DFT results

| crystal | space group | case | functional | remark | result |
|---|---|---|---|---|---|
| MgO | Fm-3m | B on Mg's site next to a vacancy of Mg, in its lowest form at each charge | DD-r2SCAN | not checked against measurements | relaxation volume (charge -1, Fermi level at the valence band top) 1.5 Å³; relaxation volume (charge -1, Fermi level at the conduction band bottom) -8.8 Å³; slope of the formation energy with tensile biaxial strain in the (001) plane (charge -1, Fermi level at the valence band top, minimum over orientations) -48 meV/%; slope of the formation energy with tensile biaxial strain in the (001) plane (charge -1, Fermi level at the valence band top, maximum over orientations) 23 meV/%; slope of the formation energy with tensile strain under uniaxial stress along [110] (charge -1, Fermi level at the valence band top, minimum over orientations) -51 meV/%; slope of the formation energy with tensile strain under uniaxial stress along [110] (charge -1, Fermi level at the valence band top, maximum over orientations) 48 meV/% |
| Ta (tantalum) | Im-3m | substitutional Te atom | r2SCAN | - | relaxation volume (216-site supercell) 3.0 Å³; distance from the defect atom to the nearest Ta atom 2.93 Å; Bader charge of the Te defect atom -1.05 e |